Crystal & Space group & System & Functional & Remark & Result \\
\hline
Fe5ZnO8 & F-43m & - & LDA & - & density of states within about 0.4 eV of the Fermi level 0.486 states/eV per atom; spin polarisation near the Fermi level -38.16 %; largest spin moment on one atom 3.890 μB \\
B2 AlRu & - & - & PBEsol & - & density of states within about 0.4 eV of the Fermi level 0.730 states/eV per atom \\
MoN2W & P63/mmc, hexagonal & Sb(W), substitution level 1/8 & PBE & - & density of states within about 0.4 eV of the Fermi level 0.409 states/eV per atom \\
As2BeGe & R3m, rhombohedral & Bi(Ge), substitution level 1/7 & r²SCAN & - & density of states within about 0.4 eV of the Fermi level 0.103 states/eV per atom \\
BaGa8Sr & C2/m, monoclinic & - & PBE & - & density of states within about 0.4 eV of the Fermi level 0.278 states/eV per atom \\
TiNb3Al2C2 & P3m1 & P substituting for C (next to 6 Nb), 1 in 8 & PBE & - & density of states within about 0.4 eV of the Fermi level 0.410 states/eV per atom \\
Ti4Co7Ge6 & Im-3m & - & MS2 & doubtful & density of states within about 0.4 eV of the Fermi level 0.585 states/eV per atom \\
HfO8WZr2 & P-4m2, tetragonal & - & PBE & - & density of states within about 0.4 eV of the Fermi level 0.306 states/eV per atom; energy of mixing from Hf3WO8 and Zr3WO8 in the P-4m2 structure 0.292 meV/atom \\
Ge2Si2TiZr & C2, monoclinic & As(Si) (14-fold site), substitution level 1/12 & PBE & - & density of states within about 0.4 eV of the Fermi level 0.329 states/eV per atom \\
As3Hf2Si & P-4m2, tetragonal & Pb(As) (8-fold site), substitution level 1/12 & rev-vdW-DF2 & - & density of states within about 0.4 eV of the Fermi level 0.309 states/eV per atom \\
hexagonal pentatantalum trisilicide & - & V(Ta)^{0} (8-fold site), supercell of 32 atoms & r²SCAN & - & density of states within about 0.4 eV of the Fermi level 0.608 states/eV per atom \\
Ti3AlC2 & P63/mmc & N substituting for C, 1 in 16 & PBE & - & density of states within about 0.4 eV of the Fermi level 0.330 states/eV per atom \\
AgFe & P4/mmm, tetragonal & - & LDA & - & density of states within about 0.4 eV of the Fermi level 0.933 states/eV per atom; spin polarisation near the Fermi level -67.78 %; largest spin moment on one atom 2.816 μB \\
L12 tantalum trialuminide & - & Au(Al), substitution level 1/24 & AM05 & - & density of states within about 0.4 eV of the Fermi level 0.562 states/eV per atom \\
AgCuAl2 & Pmmm & neutral Al vacancy, 32-atom cell & PBE+D3(BJ) & - & density of states within about 0.4 eV of the Fermi level 0.286 states/eV per atom \\
AgAl5MoW & P4/mmm, tetragonal & In(Ag), substitution level 1/4 & LDA & doubtful: the average over energy may be far from the value at the Fermi level itself, and can even change the other way & density of states within about 0.4 eV of the Fermi level 0.297 states/eV per atom \\